| Compound | Space group | Case | Method | Remark | Formation energy from the elements [eV atom⁻¹] |
|---|---|---|---|---|---|
| ScAuAl | P6̄2c | - | PET-OMAD-S (machine-learned potential) | - | -0.8 |
| CaTiN₂ | Pmmn | - | DFT-PBEsol | - | -1.5 |
| β-RbCrCl₃ | - | - | DFT-PBEsol | not the ground state | -1.4 |
| Nb2AgF12 | P-1 | sheet, 1 layer | HSE06+D3(BJ) | doubtful: it includes the strain energy of another functional's geometry | -2.7 |